Within r²SCAN, the K₂Sb₄O₁₁ (110) surface (C2/m) (on: anion) is found to have an adsorption energy of H on an anion of -2.31 eV.
Within r2SCAN+U, the perovskite Mn₂CrSbO₆ (101) surface is found to have a surface energy of 1.2 J/m2.
Within r2SCAN+U, Fe₂RhBO₆ (Pna2₁) is found to have a density of 5.51 g/cm³ and an energy above competing phases of 20 meV/atom.
Within r2SCAN+U+rVV10, Ni₁₂O₁₃ (nickel oxide) (C2/m) is found to have a net moment of 0.0 μB/atom.